Simulation summary

| Compound | System | Method | Mean P–O distance (defect P to 3 O neighbours) [Å] | Carbon–phosphorus bond distance in the defect center [Å] |
|---|---|---|---|---|
| α-quartz silica | C_O-P_Si complex, charge state +1, C1 symmetry | RPBE at r²SCAN's lattice | 1.558 | 1.716 |